AM05 gives Pb3Sn3S4Se2 (P-1, no. 2) a calculated electronic gap between occupied and empty levels of 0.077 eV.
r²SCAN+rVV10 predicts that a neutral O vacancy (4-fold site) in BaCo2P2O8 (R-3) (52-atom cell) has a calculated electronic gap between occupied and empty levels of 0.000 eV.
r2SCAN gives molybdenum at the aluminum position in normal spinel magnesium aluminum oxide (1 in 16) a calculated electronic gap between occupied and empty levels of 2.688 eV.
LDA predicts that arsenic at the selenium position (site 3 of 5) in Hf2Sn2S3Se5 (P3m1, no. 156) (1 in 15) has a calculated electronic gap between occupied and empty levels of 0.000 eV.
vdW-DF-cx gives Pt substituting for Ni (site 2 of 2) in Ni3V2O8 (Cmce) (1 in 6) a calculated electronic gap between occupied and empty levels of 0.112 eV.
HSE12s predicts that Na substituting for Cu in Cu2CdSnTe4 (I-42m) (1 in 8) has a calculated electronic gap between occupied and empty levels of 0.904 eV.
revTPSS gives Ga substituting for Tl in AuTlS2 (P4/mbm) (1 in 8) a calculated electronic gap between occupied and empty levels of 0.000 eV.
HSE06 gives a neutral phosphorus-on-niobium antisite defect (site 3 of 3) in Ta2Nb4As3P3 (C2, no. 5) (36-atom cell) a calculated electronic gap between occupied and empty levels of 0.000 eV.
TM predicts that sulfur at the nitrogen position (site 1 of 3) in In2NP (P3m1, no. 156) (1 in 9) has a calculated electronic gap between occupied and empty levels of 0.000 eV.
r²SCAN+rVV10 gives As substituting for N (site 1 of 4) in In6GaN7 (I-4m2) (14.3% As) a calculated electronic gap between occupied and empty levels of 0.000 eV.
HSE06 gives germanium at the phosphorus position in In3N2P (Cc, no. 9) (1 in 6) a calculated electronic gap between occupied and empty levels of 0.000 eV.
PBEsol gives In4Ga4As3Sb5 (Pmm2) a calculated electronic gap between occupied and empty levels of 0.000 eV.
HISS predicts that nickel at the copper position in Cu2ZnSiS2Se2 (C2, no. 5) (1 in 8) has a calculated electronic gap between occupied and empty levels of 2.348 eV, a total spin magnetic moment of the cell of 1 μ_B and a highest spin magnetic moment among all atomic sites of 0.912 μ_B.
PBEsol predicts that In4GaP3Sb2 (F222) has a calculated electronic gap between occupied and empty levels of 0.000 eV.
BLYP predicts that InN (indium(III) nitride) (F-43m, no. 216) has a calculated electronic gap between occupied and empty levels of 0.000 eV.
AM05 predicts that the neutral zirconium self-interstitial in Ni2ZrSnO6 (R3, no. 146) (40-atom cell) (remark: not the ground state) has a calculated electronic gap between occupied and empty levels of 0.000 eV.
HISS+SOC gives a neutral Se vacancy (7-fold site) in Cs2SrPb2Se4 (C2/m) (27-atom cell) a calculated electronic gap between occupied and empty levels of 0.881 eV.
r²SCAN+D3(BJ) predicts that phosphorus at the sulfur position (next to 3 Sn) in Sn2Mo2S5Se3 (Cm, no. 8) (1 in 15) has a calculated electronic gap between occupied and empty levels of 0.000 eV.
r²SCAN+D3(BJ)-ATM gives the neutral fluorine self-interstitial in AlSeO4F (P-1, no. 2) (28-atom cell) a calculated electronic gap between occupied and empty levels of 1.585 eV.
r²SCAN+D3(BJ) predicts that I substituting for Se (site 3 of 5) in HfSn4Se10 (P-3m1) (1 in 30) has a calculated electronic gap between occupied and empty levels of 0.000 eV.
r2SCAN predicts that a neutral lanthanum vacancy (6-fold site) in La2CN3Cl (Cmmm, no. 65) (28-atom cell) has a calculated electronic gap between occupied and empty levels of 0.747 eV.
vdW-DF2 predicts that gallium at the zinc position (next to 4 Se) in HgZnSeTe (P-4m2, no. 115) (1 in 8) has a calculated electronic gap between occupied and empty levels of 0.000 eV.
optPBE-vdW predicts that copper at the magnesium position in SrMg2F6 (P-31m, no. 162) (1 in 6) has a calculated electronic gap between occupied and empty levels of 0.393 eV.
HSE06 gives bismuth at the tellurium position in NaInSeTe (Cc, no. 9) (1 in 8) a calculated electronic gap between occupied and empty levels of 1.096 eV, a total spin magnetic moment of the cell of 1 μ_B and a highest spin magnetic moment among all atomic sites of 0.355 μ_B.